| compound | space group | system | method | result |
|---|---|---|---|---|
| Zr7Pd16Ga8Sn | Fm-3m | - | DFT-PBEsol | net moment 0.00 μB per atom |
| C₄Hf₈N | R3̄m | B interstitial | DFT-r2SCAN | binding energy of one added B atom 1.63 eV; volume that one added B atom takes up 8.5 Å³; change of the cell's net moment with one B atom added 0.00 μB |